Computed values

Compound, Symmetry, Theory, Result, experimental value
LaAuPb, F-43m, r²SCANh, density 10.37 g/cm³; energy above competing phases -122 meV/atom, -
Fe24Zr5, I-43m, DFT (r2SCAN), density 7.57 g/cm³; energy above competing phases 106 meV/atom; cohesive energy 4.85 eV/atom; states at Fermi level 0.47 per eV per atom, -
B1 zirconium nitride, -, DFT-PBEsol, density 7.41 g/cm³; energy above competing phases -97 meV/atom; states at Fermi level 0.33 per eV per atom, "density 7290 kg/m³, or 7.29 g/cm³ (theoretical, fully dense)"
Nb3O6Y, R32, DFT (r2SCAN), density 6.02 g/cm³; energy above competing phases -23 meV/atom; cohesive energy 7.03 eV/atom, -